First-principles data

Ti6Ge2Ta (P-62m, hexagonal)
functional: PET-MAD-S 1.6 (machine-learned potential)
elastic constant C44: 73.06 GPa
Poisson's ratio (Hill average): 0.301
longitudinal speed of sound in a polycrystal: 5.360 km/s
transverse speed of sound in a polycrystal: 2.860 km/s
elastic Debye temperature: 370.3 K